Computed values

At the hybrid DFT (HSE06) level, an O vacancy near the interface of amorphous SiO2 on β-Ga2O3(-201) (3.7 Å into the β-Ga2O3 from interface 1, at a site bonded to 3 Ga) (remark: one site in one model; a metastable level; not converged with the cell's size; this method missed its lab check; includes rebonding) shows a vertical level above valence band of β-Ga2O3 (charge +1 to 0) of 3.88 eV, a reorganization energy in the final charge state, q = +1 → 0 of 1.61 eV, a vertical level above valence band of β-Ga2O3 (charge 0 to +1) of 0.80 eV, a reorganization energy in the final charge state, q = 0 → +1 of 1.47 eV and a ΔQ (+1/0) of 7.1 amu^½ Å.
At the hybrid DFT (HSE06) level, a near-interface O vacancy in a-Al$_2$O$_3$/β-Ga$_2$O$_3$($\bar{2}$01) (β-Ga$_2$O$_3$ side of interface 1, 1.1 Å deep, site bound to 3 Ga atoms) (remark: one site in one model; a metastable level; this method missed its lab check; includes rebonding) shows a vertical level above valence band of β-Ga2O3 (charge +1 to 0) of 3.48 eV, a reorganization energy in the final charge state, q = +1 → 0 of 1.49 eV, a vertical level above valence band of β-Ga2O3 (charge 0 to +1) of 0.75 eV, a reorganization energy in the final charge state, q = 0 → +1 of 1.24 eV and a ΔQ (+1/0) of 3.5 amu^½ Å.